DFT results

Compound & Space group & System & Theory & Remark & Result & experimental value \\
\hline
Lu$_2$InF$_7$ & Cmmm & - & GGA-PBEsol & - & orientationally averaged electronic relative permittivity ε$_r$,∞ 2.715; polarization-averaged long-wavelength refractive index 1.648 & - \\
Ca6HfSe2S6 & Fm-3m & - & AK13 & - & orientationally averaged electronic relative permittivity ε$_r$,∞ 4.199; polarization-averaged long-wavelength refractive index 2.049; birefringence (n$_e$ − n$_o$) 0.000 & - \\
Be$_4$S$_3$O & Cm & - & GGA-PBEsol & - & orientationally averaged electronic relative permittivity ε$_r$,∞ 5.218; polarization-averaged long-wavelength refractive index 2.284 & - \\
KGaBr$_3$ & C2/m & - & r²SCAN & - & orientationally averaged electronic relative permittivity ε$_r$,∞ 2.904; polarization-averaged long-wavelength refractive index 1.704 & - \\
AlGaSe$_5$ & I-4 & - & GGA-PBEsol & - & orientationally averaged electronic relative permittivity ε$_r$,∞ 10.77; polarization-averaged long-wavelength refractive index 3.282 & - \\
CsIrSe$_2$ & R-3m & - & GGA-PBEsol & doubtful & orientationally averaged electronic relative permittivity ε$_r$,∞ 11.28; polarization-averaged long-wavelength refractive index 3.359 & - \\
SrCd$_2$O$_3$ & Immm & - & r2SCAN+D4 & doubtful & orientationally averaged electronic relative permittivity ε$_r$,∞ 4.826; polarization-averaged long-wavelength refractive index 2.197 & - \\
Rb3Li2I5 & Immm & - & AK13 & - & orientationally averaged electronic relative permittivity ε$_r$,∞ 2.698; polarization-averaged long-wavelength refractive index 1.643 & - \\
InAl4P3As2 & R3m & at 1.5 GPa & r2SCAN+D3(BJ) & - & orientationally averaged electronic relative permittivity ε$_r$,∞ 8.032; polarization-averaged long-wavelength refractive index 2.834; birefringence (n$_e$ − n$_o$) 0.022 & - \\
Ba$_2$ZrPbO$_6$ & I4/m & - & GGA-PBEsol & - & orientationally averaged electronic relative permittivity ε$_r$,∞ 5.307; polarization-averaged long-wavelength refractive index 2.304; birefringence (n$_e$ − n$_o$) 0.025; min. optical phonon freq. at Γ (imag. as negative) 15.79 1/cm & - \\
Li2ZnBr3Cl & Cm & - & r²SCAN & - & orientationally averaged electronic relative permittivity ε$_r$,∞ 2.846; polarization-averaged long-wavelength refractive index 1.687 & - \\
ZnMoO$_4$ & P2$_1$/c & - & r²SCAN & doubtful: the cell may not be fully relaxed & orientationally averaged electronic relative permittivity ε$_r$,∞ 2.313 & - \\
Ba$_4$SbCl$_5$ & Immm & - & GGA-PBEsol & doubtful & orientationally averaged electronic relative permittivity ε$_r$,∞ 4.220; polarization-averaged long-wavelength refractive index 2.054 & - \\
BeZnSe$_2$ & P-4m2 & - & r²SCAN & - & orientationally averaged electronic relative permittivity ε$_r$,∞ 5.966; polarization-averaged long-wavelength refractive index 2.443; birefringence (n$_e$ − n$_o$) 0.024 & - \\
Zn$_2$SiO$_4$-III & - & -1% (010) biaxial strain & r2SCAN+D3(BJ)-ATM & - & orientationally averaged electronic relative permittivity ε$_r$,∞ 3.011; polarization-averaged long-wavelength refractive index 1.735 & unstrained Zn2SiO4 (R-3): refractive index 1.72 \\
BeHgMg$_2$Te$_4$ & R3m & - & GGA-PBEsol & doubtful & orientationally averaged electronic relative permittivity ε$_r$,∞ 7.768; polarization-averaged long-wavelength refractive index 2.787 & - \\
SrMg$_2$Zr$_2$O$_7$ & Imm2 & - & r2SCAN+D3(BJ) & - & orientationally averaged electronic relative permittivity ε$_r$,∞ 3.931; polarization-averaged long-wavelength refractive index 1.983 & - \\
Y$_3$BiO$_2$S$_4$ & Cm & - & r²SCAN & - & orientationally averaged electronic relative permittivity ε$_r$,∞ 7.126; polarization-averaged long-wavelength refractive index 2.669 & - \\
Hf$_2$ZrSe$_5$S & Cm & - & r²SCAN & doubtful & orientationally averaged electronic relative permittivity ε$_r$,∞ 10.71; polarization-averaged long-wavelength refractive index 3.273 & - \\
Ba$_2$Sr$_2$AsSbBr$_2$ & P2/m & - & r²SCAN & doubtful & orientationally averaged electronic relative permittivity ε$_r$,∞ 5.451; polarization-averaged long-wavelength refractive index 2.335 & - \\
CsCaCO$_3$F & P-6m2 & in the CsPbCO$_3$F lattice & EV93 & - & orientationally averaged electronic relative permittivity ε$_r$,∞ 2.424; polarization-averaged long-wavelength refractive index 1.557; birefringence (n$_e$ − n$_o$) -0.116 & - \\
ordered Rb$_{0.5}$Cs$_{0.5}$InSe$_2$ & P-6m2 & - & GGA-PBEsol & doubtful & orientationally averaged electronic relative permittivity ε$_r$,∞ 6.998; polarization-averaged long-wavelength refractive index 2.645 & - \\
GaAl$_2$P$_2$N & Imm2 & - & GGA-PBEsol & doubtful & orientationally averaged electronic relative permittivity ε$_r$,∞ 9.471; κ$_l$,avg (300 K) 22.70 W/(m K); average lattice thermal conductivity of the isotopically pure crystal at 300 K 22.99 W/(m K); polarization-averaged long-wavelength refractive index 3.077 & - \\
SnPtS$_3$Se & C2/m & - & GGA-PBEsol & doubtful & orientationally averaged electronic relative permittivity ε$_r$,∞ 9.536; κ$_l$,avg (300 K) 12.15 W/(m K); average lattice thermal conductivity of the isotopically pure crystal at 300 K 12.46 W/(m K); polarization-averaged long-wavelength refractive index 3.088 & - \\
Na$_2$LiAu$_3$C$_6$ & R32 & - & r²SCAN & - & orientationally averaged electronic relative permittivity ε$_r$,∞ 4.349; polarization-averaged long-wavelength refractive index 2.086 & - \\
ordered Na$_{0.5}$Li$_{0.5}$InO$_2$ & I-4 & - & r2SCAN+D3(BJ) & - & orientationally averaged electronic relative permittivity ε$_r$,∞ 3.566; polarization-averaged long-wavelength refractive index 1.888; birefringence (n$_e$ − n$_o$) 0.065 & - \\
AgZnVSO$_3$ & P1 & - & r²SCAN & - & orientationally averaged electronic relative permittivity ε$_r$,∞ 4.711; polarization-averaged long-wavelength refractive index 2.171 & - \\
ordered Cs$_{0.5}$Na$_{0.5}$MgAs$_{0.25}$P$_{0.75}$ & I4mm & - & GGA-PBEsol & doubtful & orientationally averaged electronic relative permittivity ε$_r$,∞ 6.876; polarization-averaged long-wavelength refractive index 2.622 & - \\
LiHgBiF$_6$ & P3 & - & AM05 & - & orientationally averaged electronic relative permittivity ε$_r$,∞ 3.408; polarization-averaged long-wavelength refractive index 1.846; birefringence (n$_e$ − n$_o$) 0.048 & - \\
ordered KMgP$_{0.5}$Sb$_{0.5}$ & P4mm & - & GGA-PBEsol & doubtful & orientationally averaged electronic relative permittivity ε$_r$,∞ 7.074; κ$_l$,avg (300 K) 2.423 W/(m K); phonon thermal conductivity perpendicular to the c-axis at 300 K 3.048 W/(m K); c-axis κ$_{lat}$ at 300 K 1.171 W/(m K); average lattice thermal conductivity of the isotopically pure crystal at 300 K 2.450 W/(m K); polarization-averaged long-wavelength refractive index 2.660 & - \\
BaCdOPo & P63mc & - & GGA-PBEsol & doubtful & orientationally averaged electronic relative permittivity ε$_r$,∞ 7.713; polarization-averaged long-wavelength refractive index 2.777 & - \\
Cd$_3$Al$_2$Te$_6$ & R3 & - & r2SCAN+D4 & - & orientationally averaged electronic relative permittivity ε$_r$,∞ 6.869; polarization-averaged long-wavelength refractive index 2.621 & - \\